formula  space group  system  method  remark  result
amorphous Ga-Zn oxide (Ga:Zn = 1:5)  -  Zn atom (bonded to 4 O; 3.85 Å from the defect) at an O vacancy (charge 0; the missing O was bonded to 1 Ga and 2 Zn; nearest metals Ga at 1.5 Å, Zn at 1.5 Å, Zn at 1.8 Å, Ga at 3.1 Å and Zn at 3.2 Å)  HSE06 on r2SCAN geometries  such values missed their lab check; a learned potential made the glass  quadrupole coupling C_Q of ⁶⁷Zn 24.4 MHz
wurtzite GaN  P63mc  Al on Ga's site next to Li on Ga's site, charge -1, spin 1/2, about C1 symmetry, nucleus: Li with 3 N at 1.96 to 1.98 Å, part of the defect, 2.45 Å from the atom with the most spin  r2SCAN on HSE06 geometries  -  isotropic ⁷Li hyperfine coupling a -6.69 MHz; axial ⁷Li hyperfine coupling b (A∥ = a + 2b) 2.11 MHz; quadrupole coupling eQVzz/h of ⁷Li -0.40 MHz; net spin on the atom (in its Voronoi cell) 0.014 electrons
association complex formed by TiHF<sub>3</sub> and AlH<sub>3</sub> in the gas phase before they exchange ligands to yield TiH<sub>2</sub>F<sub>2</sub> and AlH<sub>2</sub>F  -  singlet state  ωB97M-V//ωB97X-D3(BJ)  not checked against measurements  enthalpy at 298 K relative to the separated reactants -82.9 kJ/mol
MgZnO2  Pmc21  Na on Zn's site, an ordered alloy  r2SCAN with HSE06 band edges  a further charge may be stable; this method missed its lab check  highest stable charge 0.00 e; lowest stable charge -1 e
HZO  Pc  N<sub>O</sub>–Al<sub>Hf</sub> complex, polar orthorhombic phase, Hf and Zr in alternate (001) planes, charge +1, spin 1/2, on the O site with 2 Hf and 1 Zr at a mean 2.11 Å, about C1 symmetry, nucleus: Hf with 7 O at 2.08 to 2.29 Å, 3.13 Å from the atom with the most spin  PBEsol on HSE06 geometries  -  net spin on the atom (in its Voronoi cell) 0.010 electrons
Si0.5Ge0.5(100), with OH on each dimer's Si and H on its Ge, on alternate sides of the row  -  etch step (*Ge)2(*GeH)Si(OH) + HF(g) → (*Ge)2SiF(OH) + *GeH2 (HF breaking the Si-Ge dimer bond), at the Si that starts bonded to O at 1.66, Ge at 2.39, Ge at 2.39 and Ge at 2.46 Å, whose 2.46 Å bond breaks, 1.22 nm² cell  r2SCAN+rVV10  one random arrangement of the alloy  zero-point correction to the activation barrier (from the adsorbed state) -0.12 eV; zero-point correction to the transition-state energy (relative to the separated reactants) -0.02 eV; zero-point correction to the adsorption energy before reaction 0.1 eV; zero-point correction to the reaction energy (from the separated reactants to the product) 0.03 eV
interstitial H near the interface of amorphous SiO2 on β-Ga2O3(010)  -  2.1 Å into the β-Ga2O3 from interface 2, bonded to 1 O at charge +1, bonded to 1 O at charge -1, Fermi level at the VBM of β-Ga2O3, against H2 molecules  HSE06  one site in one model; the H stays a proton, with its electrons on the stack's own atoms; not checked against measurements  formation energy (charge -1) 4.53 eV
near-interface H interstitial in HfSiO<sub>4</sub>/Si(001)  -  0.1 Å into the Si from interface 2, the lower (001) face of Si against HfSiO4, bonded to 1 O at charge +1, bonded to 1 Si at charge -1, Fermi level at the VBM of Si, against H2 molecules  r2SCAN  one site in one model; its rebonding leaves an atom further out short of a bond; not checked against measurements  formation energy (charge 0) 1.31 eV; formation energy (charge -1) 1.62 eV
ceria (cerium(IV) oxide)  Fm-3m  V<sub>O</sub>–Sc<sub>Ce</sub> complex, charge +1, atom: O with 1 Sc at 2.25 Å and 3 Ce at 2.26 to 2.50 Å, 2.3 Å from the defect  r2SCAN ΔSCF  such values missed their lab check  core-level O 1s binding-energy shift (relative to the perfect crystal) -0.06 eV; initial-state part of the O 1s shift (relative to the perfect crystal) -0.09 eV; final-state (screening) part of the O 1s shift (relative to the perfect crystal) 0.03 eV
GaN (P63mc) with Ti on 2.78% of the Ga sites (1.2×10²¹ cm⁻³)  -  periodic array of neutral dopants, at the undoped r2SCAN lattice, site symmetry m, no spin-orbit coupling  LAK on r2SCAN geometries  not checked against measurements; another form is close in energy, and other methods may prefer it; one dopant per cell can't show mixed charge states; dopant states pin the Fermi level, so the carrier count is an estimate  number of free electrons per dopant 0.06
α-cristobalite SiO<sub>2</sub>(101) at a hydroxyl coverage of 4.9 nm⁻² (one OH per silanol Si)  -  reaction O-H* + Al(OMe)3 → O-Al(OMe)2* + MeOH (first ligand exchange), cell area 1.63 nm²  HSE06-D3(BJ)//r2SCAN+rVV10  -  lowest unoccupied level of the slab (after the step, with any gaseous product gone, relative to vacuum) -1.35 eV
TaN (60-61) twin boundary (WC type)  -  -  r2SCAN + Landauer transport  this method missed its lab check on pure metals' clean boundaries; a lower structure may exist; sensitive to the cell, as the crystal has few channels  specific resistance 360 fΩ m²; mean electron reflection probability 92.6 %; Landauer conductance per area 0.002570 ×10¹⁵ S/m²